Simulation summary

crystal & system & functional & remark & segregation energy from the film's middle (negative if favorable) [eV per Mg] \\
\hline
free-standing HfO2 slab (parent phase: polar orthorhombic Pca21, orientation: (001), cation layers: 6) & polar axis [001], 1×2 slab with 2 OH⁻ added to the positively poled face and 2 H⁺ to the negatively poled face, 1 Hf replaced by Mg and 1 O removed per 52 Å² cell, Mg in the outermost cation layer of the positively poled face & r²SCAN+rVV10 & this method missed its lab check; the doped film is only metastable with the dopants in the middle & -0.572 \\